| compound | case | theory | remark | adsorption energy E_ads (negative = exothermic) [eV] |
|---|---|---|---|---|
| octafluorocyclobutane adsorbed on GaN(0001), with NH2 on three in four of the top Ga atoms and NH3 on the rest | coverage 0.95 per nm², intact | HSE06-D3//r2SCAN+rVV10 | not checked against measurements; the slab has an unscreened polarization field | -0.26 |